DFT results

[PBEsol] (001) SrTiO3/CaTiO3 perovskite SL, 1:3 layering, zero stress, Pmc21, pc axes labelled a ≤ b (remark: not checked against measurements): unit-cell dimension a = 3.834 Å, b-axis length = 3.834 Å, c lattice parameter = 3.819 Å, V/f.u. = 56.14 Å^3, average inter-octahedral bond angle at the shared anions = 157.0 deg, max. cell-angle deviation from 90° = 0.7 deg
[HSE06] polar Pca2₁ phase of ZrO2 with 6.25 cat.% V and N on 3.12% of anion sites, stress-free, Zr30V2O62N2 SQS supercell, one configuration (remark: not checked against measurements): a-axis length = 5.293 Å, b-axis lattice constant = 5.039 Å, c-axis lattice constant = 5.075 Å
[PBEsol] Ruddlesden-Popper Sr5Ti4O13 with 1 K for Sr and 1 Ta for Ti in 2 formula units, lowest arrangement found, stress-free, space group C2, the ideal Ruddlesden-Popper cell's axes a ≤ b (remark: not checked against measurements): unit-cell dimension a = 3.886 Å, b-axis length = 3.887 Å, c lattice parameter = 36.295 Å, V/f.u. = 274.05 Å^3, average inter-octahedral bond angle at the shared anions = 171.4 deg
[LDA] Ruddlesden-Popper Sr4Ti3O10 with 2 La_Sr + 2 Na_Sr in a supercell of 2 formula units, lowest arrangement found, stress-free, space group Pc, the ideal Ruddlesden-Popper cell's axes a ≤ b (remark: not checked against measurements; the Ruddlesden-Popper cell can't hold tilts that may lower it; its symmetry isn't settled): unit-cell dimension a = 3.816 Å, b-axis length = 3.816 Å, c lattice parameter = 27.870 Å, V/f.u. = 202.90 Å^3, average inter-octahedral bond angle at the shared anions = 165.1 deg, max. cell-angle deviation from 90° = 0.2 deg
[LDA] cubic zinc-blende GaN with 12.5% of the cations substituted by Mg and 12.5% by Ge, stress-free, Ga36Mg6Ge6N48 SQS supercell, one configuration (remark: not checked against measurements): a-axis length = 4.473 Å
[PBEsol] layered hexagonal Al0.75Sc0.25N (layers constrained to be planar) co-doped with 8.33% Be on the cation sublattice and 8.33% O on the anion sublattice, stress-free, Al32Sc12Be4N44O4 SQS supercell, one configuration (remark: not checked against measurements): a-axis length = 3.358 Å, c-axis lattice constant = 4.288 Å
[r²SCAN+rVV10] rock salt AlN with In on 16.7% of the cation sites and Gd on 16.7% of the cation sites, stress-free, one quasi-random Al32In8Gd8N48 cell (remark: not checked against measurements): a-axis length = 4.390 Å
[r²SCAN] layered hexagonal (held flat) ZnO with Ce on 2.08% of the cation sites and compensating vacancies on 2.08% of the cation sites, stress-free, one quasi-random Zn46CeO48 cell (remark: not checked against measurements): a-axis length = 3.428 Å, c-axis lattice constant = 4.502 Å
[PBEsol] rock-salt MgO co-substituted on the Mg site by 2 Sc and 2 Li in 16 formula units, zero-stress geometry in C2/m, lowest-energy atomic arrangement found, axes chosen so that apc ≤ bpc ≤ cpc (remark: not checked against measurements): unit-cell dimension a = 4.207 Å, b-axis length = 4.242 Å, c lattice parameter = 4.242 Å, V/f.u. = 18.93 Å^3, max. cell-angle deviation from 90° = 0.1 deg
[PBEsol] TiO2:Mg (rutile, 1 Mg_Ti + 1 V_O in 8 f.u.), lowest-energy configuration found, (110) film epitaxially strained to SnO2, space group P1, axes of the ideal rutile cell with a ≤ b (remark: not checked against measurements; for one orientation of the dopants; the film keeps a shear from its dopants' order): unit-cell dimension a = 4.595 Å, b-axis length = 4.605 Å, c lattice parameter = 3.212 Å
[r²SCAN+rVV10] Sr/Ge co-doped rocksalt GaN with 4.17% Sr and 4.17% Ge on the cation sites, stress-free, Ga44Sr2Ge2N48 SQS supercell, one configuration (remark: not checked against measurements): a-axis length = 4.262 Å
[r²SCAN+rVV10] Ca/Zr co-substituted AlN in the layered hexagonal phase, kept flat, with cation-site fractions of 8.33% and 8.33%, respectively, 0% biaxial strain relative to the wurtzite phase's (0001) plane, one Al40Ca4Zr4N48 SQS cell (remark: not checked against measurements): a-axis length = 3.207 Å, c-axis lattice constant = 4.560 Å
[r²SCAN+rVV10] BaTiO3 in the perovskite structure with 2 La and 2 Sc substituting for Ba and Ti, respectively, per 8 f.u., Cm (No. 8), single SQS cell at zero stress, a ≤ b ≤ c in the pseudocubic setting (remark: not checked against measurements): unit-cell dimension a = 4.011 Å, b-axis length = 4.011 Å, c lattice parameter = 4.017 Å, V/f.u. = 64.62 Å^3, average inter-octahedral bond angle at the shared anions = 171.7 deg, max. cell-angle deviation from 90° = 0.3 deg
[PBEsol] layered hexagonal (held flat) BeO with Zn on 50% of the cation sites, stress-free, one quasi-random Be24Zn24O48 cell (remark: not checked against measurements): a-axis length = 3.033 Å, c-axis lattice constant = 4.795 Å
[r²SCAN] layered hexagonal (held flat) GaN with Be on 8.33% of the cation sites and Ge on 8.33% of the cation sites, stress-free, one quasi-random Ga40Be4Ge4N48 cell (remark: not checked against measurements): a-axis length = 3.250 Å, c-axis lattice constant = 4.795 Å
[r²SCAN+rVV10] perovskite PbTiO3 with 6 Ti replaced by Zr in a supercell of 8 formula units, one SQS supercell, zero stress, Cc symmetry, apc ≤ bpc ≤ cpc (remark: not checked against measurements): unit-cell dimension a = 4.086 Å, b-axis length = 4.086 Å, c lattice parameter = 4.152 Å, V/f.u. = 69.30 Å^3, average inter-octahedral bond angle at the shared anions = 161.6 deg, max. cell-angle deviation from 90° = 0.3 deg
[r²SCAN+rVV10] Ca/Ti co-substituted GaN in the layered hexagonal phase, kept flat, with cation-site fractions of 8.33% and 8.33%, respectively, +2% biaxial strain relative to the wurtzite phase's (0001) plane, one Ga40Ca4Ti4N48 SQS cell (remark: not checked against measurements): a-axis length = 3.304 Å, c-axis lattice constant = 4.775 Å
[r²SCAN] layered hexagonal (held flat) AlN with Mg on 8.33% of the cation sites and Si on 8.33% of the cation sites, clamped to the wurtzite phase's (0001) plane at -2% biaxial strain, one quasi-random Al40Mg4Si4N48 cell (remark: not checked against measurements): a-axis length = 3.050 Å, c-axis lattice constant = 4.589 Å
[PBEsol] HfO2 (polar orthorhombic, No. 29) doped with Al and Mo on 12.5% and 6.25% of the cation sites respectively, stress-free, Hf26Al4Mo2O64 SQS supercell, one configuration (remark: not checked against measurements): a-axis length = 5.249 Å, b-axis lattice constant = 4.972 Å, c-axis lattice constant = 5.011 Å
[PBEsol] polar orthorhombic (Pca21) ZrO2 with Sc on 12.5% of the cation sites and compensating vacancies on 3.12% of the O sites, (001) film at -2% biaxial strain, one quasi-random Zr28Sc4O62 cell (remark: not checked against measurements; the polar phase is strongly distorted): a-axis length = 5.114 Å, b-axis lattice constant = 4.952 Å, c-axis lattice constant = 5.151 Å
[r²SCAN+rVV10] polar Pca2₁ phase of Hf0.5Zr0.5O2 with 12.5 cat.% Y and F on 6.25% of anion sites, stress-free, Hf14Zr14Y4O60F4 SQS supercell, one configuration (remark: not checked against measurements): a-axis length = 5.284 Å, b-axis lattice constant = 5.082 Å, c-axis lattice constant = 5.115 Å
[r²SCAN] In/La co-substituted AlN in the layered hexagonal phase, kept flat, with cation-site fractions of 8.33% and 8.33%, respectively, stress-free, Al40In4La4N48 SQS supercell, one configuration (remark: not checked against measurements): a-axis length = 3.396 Å, c-axis lattice constant = 4.450 Å
[LDA] Zn/Hf co-substituted Al0.67Sc0.33N in the layered hexagonal phase, kept flat, with cation-site fractions of 8.33% and 8.33%, respectively, stress-free, Al24Sc16Hf4Zn4N48 SQS supercell, one configuration (remark: not checked against measurements): a-axis length = 3.451 Å, c-axis lattice constant = 4.318 Å
[r²SCAN+rVV10] zb-ZnS:Cd with Cd on 25% of cation sites, stress-free, Zn36Cd12S48 SQS supercell, one configuration (remark: not checked against measurements): a-axis length = 5.486 Å
[PBEsol] perovskite SrTiO3 with 4 Ba for Sr in 8 formula units, one quasi-random cell, (110) film at 0% biaxial strain, space group Cc, pseudocubic axes a ≤ b (remark: not checked against measurements; for one orientation of the dopants): unit-cell dimension a = 3.942 Å, b-axis length = 3.942 Å, c lattice parameter = 3.941 Å, V/f.u. = 61.24 Å^3, average inter-octahedral bond angle at the shared anions = 173.8 deg, max. cell-angle deviation from 90° = 0.1 deg
[HSE06] HfO2 (polar orthorhombic, No. 29) doped with Y and W on 12.5% and 6.25% of the cation sites respectively, stress-free, Hf26Y4W2O64 SQS supercell, one configuration (remark: not checked against measurements): a-axis length = 5.292 Å, b-axis lattice constant = 5.067 Å, c-axis lattice constant = 5.092 Å
[PBEsol] layered hexagonal (held flat) Al0.67Sc0.33N with Mg on 8.33% of the cation sites and Si on 8.33% of the cation sites, stress-free, one quasi-random Al24Sc16Si4Mg4N48 cell (remark: not checked against measurements): a-axis length = 3.445 Å, c-axis lattice constant = 4.266 Å
[PBEsol] BaTiO3 in the perovskite structure with 2 Sr and 2 Zr substituting for Ba and Ti, respectively, per 8 f.u., Cm (No. 8), single SQS cell at zero stress, a ≤ b ≤ c in the pseudocubic setting (remark: not checked against measurements): unit-cell dimension a = 4.001 Å, b-axis length = 4.001 Å, c lattice parameter = 4.087 Å, V/f.u. = 65.43 Å^3, average inter-octahedral bond angle at the shared anions = 172.5 deg, max. cell-angle deviation from 90° = 0.2 deg
[LDA] perovskite CaTiO3 with 1 In_Ti and 1 Ta_Ti substitutions in 8 formula units, most stable configuration found, fully relaxed, P1 symmetry, pseudocubic a ≤ b ≤ c (remark: not checked against measurements): unit-cell dimension a = 3.795 Å, b-axis length = 3.812 Å, c lattice parameter = 3.819 Å, V/f.u. = 55.23 Å^3, average inter-octahedral bond angle at the shared anions = 150.6 deg, max. cell-angle deviation from 90° = 1.6 deg
[PBEsol] perovskite SrTiO3 with 1 Ba for Sr and 1 Zr for Ti in 8 formula units, one quasi-random cell, stress-free, space group R3, pseudocubic axes a ≤ b ≤ c (remark: not checked against measurements): unit-cell dimension a = 3.935 Å, b-axis length = 3.935 Å, c lattice parameter = 3.935 Å, V/f.u. = 60.91 Å^3, average inter-octahedral bond angle at the shared anions = 167.8 deg
[PBEsol] perovskite compound NaTaO3, biaxially strained (110) film, ε = -2%, Pnma structure, pseudocubic axes apc ≤ bpc (remark: not checked against measurements): unit-cell dimension a = 3.881 Å, b-axis length = 3.881 Å, c lattice parameter = 3.813 Å, V/f.u. = 57.38 Å^3, average inter-octahedral bond angle at the shared anions = 155.3 deg, max. cell-angle deviation from 90° = 2.0 deg
[PBEsol] perovskite CaTiO3 with 1 Bi for Ca and 1 Sc for Ti in 8 formula units, one quasi-random cell, stress-free, space group P1, pseudocubic axes a ≤ b ≤ c (remark: not checked against measurements): unit-cell dimension a = 3.829 Å, b-axis length = 3.840 Å, c lattice parameter = 3.843 Å, V/f.u. = 56.49 Å^3